{"formula": "Ta5O8Cl7", "sg": "No. 65", "xc": "DFT-HSE06", "calculated E_gap [eV]": 1.79}